Calculations on YbReN3 (space group C2/c) with DFT-r2SCAN yield a V<sub>zz</sub> at the Re nucleus of 11.9 ×10²¹ V/m², an EFG asymmetry parameter η at the Re site of 0.52, a magnitude of the Re quadrupole coupling constant of 558 MHz and a position of the highest-frequency peak in the rhenium NQR spectrum of 160 MHz. With DFT-HSE06, we obtain for IrTaSe<sub>4</sub> (space group Cm) a theoretical band gap of 0.87 eV. Calculations on Pb<sub>2</sub>O<sub>3</sub> (lead sesquioxide) (space group R-3) with DFT-HSE06 yield a theoretical min. direct gap of 3.07 eV, a theoretical band-gap energy (incl. SOC) of 2.58 eV and a theoretical minimum vertical band gap in the presence of SOC of 3.01 eV. With DFT-r2SCAN, we obtain for VAg<sub>3</sub>Cl<sub>2</sub>F<sub>6</sub> (space group C2/m) a d<sub>NN</sub>(V–F) of 1.79 Å and a d<sub>NN</sub>(Ag–Cl) of 2.46 Å. With DFT-HSE06, we obtain for Gd(OH)2Cl (space group Pnma) a theoretical band gap of 6.12 eV. With DFT-r2SCAN, we obtain for RhZnY<sub>2</sub>O<sub>6</sub> (space group P2<sub>1</sub>/c) a shear modulus G of 68.4 GPa, an elastic modulus of 183 GPa, a Poisson's coefficient ν of 0.33, a mass density of 6.43 g/cc, an inverse volume compressibility of 181 GPa and a universal elastic anisotropy (A<sub>U</sub>) of 0.24. Calculations on MnSc<sub>5</sub> (space group C2/m) with DFT-r2SCAN yield an average Bader volume of Sc of 20.1 Å^3 and an average Bader volume of Mn of 35.3 Å^3. With r²SCAN+rVV10, we obtain for TaKRb<sub>2</sub>Se<sub>4</sub> (space group I-42m) a Rb 4p electron count per atom (filled states) of 6.0, a barycentre of the filled part of the Rb 4p band referenced to the valence band edge E<sub>v</sub> of -10.35 eV, a K 3p electron count per atom (filled states) of 6.0, a barycentre of the filled part of the K 3p band referenced to the valence band edge E<sub>v</sub> of -13.24 eV, a Ta 5d electron count per atom (filled states) of 3.6 and a Se 4p electron count per atom (filled states) of 4.8. Calculations on KHSeO<sub>3</sub> (potassium hydrogen selenite) (space group P-1) with DFT-r2SCAN yield a K 3p electron count per atom (filled states) of 6.0, a barycentre of the filled part of the K 3p band referenced to the valence band edge E<sub>v</sub> of -11.45 eV, a H 1s electron count per atom (filled states) of 0.4, a barycentre of the filled part of the H 1s band referenced to the valence band edge E<sub>v</sub> of -6.61 eV, a Se 4p electron count per atom (filled states) of 2.2 and a barycentre of the filled part of the Se 4p band referenced to the valence band edge E<sub>v</sub> of -4.60 eV. With DFT-r2SCAN, we obtain for Li2O2 (space group P-6m2) an E<sub>form</sub> of -1.50 eV atom⁻¹. Measurements on Li2O2 (P63/mmc) find a formation enthalpy of -634.3 kJ/mol (298.15 K). Calculations on C<sub>6</sub>H<sub>10</sub>O<sub>3</sub> (space group P-1) with DFT-HSE06 yield a theoretical min. direct gap of 3.88 eV and a theoretical band-gap energy (incl. SOC) of 3.74 eV. Calculations on Mn2TiGe (space group Fm-3m) with DFT-r2SCAN yield an absorptive part of the interband relative permittivity at 3 eV of 12 and an absorptive part of the interband relative permittivity at 5 eV of 11. Calculations on PrHSe<sub>2</sub>O<sub>6</sub> (space group Pca2<sub>1</sub>) with r²SCAN+rVV10 yield a m*<sub>DOS</sub>,h of 5.6 mₑ, an effective density of states in the valence band at 300 K of 3.3e+20 cm⁻³ and a ΔE(VB1–VB2) of 0.00 eV. Calculations on K2NaAsI6 (space group R3) with r²SCAN+rVV10 yield a d<sub>NN</sub>(As–I) of 2.87 Å, a d<sub>NN</sub>(Na–I) of 3.11 Å and a d<sub>NN</sub>(K–I) of 3.46 Å. With DFT-r2SCAN, we obtain for the 193Ir Mössbauer spectrum of InZnIrCa (space group Cmc2<sub>1</sub>) an Ir Mössbauer shift δ (w.r.t. Ir metal) of 0.62 mm/s. With DFT-r2SCAN, we obtain for NiTa<sub>2</sub>P (space group Amm2) an average Bader volume of Ta of 14.2 Å^3, an average Bader volume of Ni of 12.7 Å^3 and an average Bader volume of P of 16.0 Å^3.